Task: estimate the r2SCAN (VASP) result for substitutional In solute on the Si site at a coherent (111) twin boundary in Si [Fd-3m] (charge -1, relative to its site in the bulk) (remark: not checked against measurements).
Answer: site energy (1.2 Å from the fault's middle, in hexagonal stacking) -0.071 eV, site energy (2.0 Å from the fault's middle, in cubic stacking) -0.032 eV, site energy (4.3 Å from the fault's middle, in cubic stacking) 0.002 eV, site energy (5.1 Å from the fault's middle, in cubic stacking) 0.005 eV and site energy (7.5 Å from the fault's middle, in cubic stacking) -0.001 eV

Q: What does HSE06-D3(BJ)//r2SCAN+rVV10 give for the reaction OH* + phenol → OPh* + H2O on amorphous SiO2 with 4.1 OH per 100 Å² of surface (1.45 nm² cell) (remark: r2SCAN+rVV10 missed its lab check on barriers; one patch of a glass that a learned potential made; the adsorbed and transition states count from slightly different forms of the surface; the slab has a lower form)?
A: The activation barrier (from the adsorbed state) is 1.58 eV.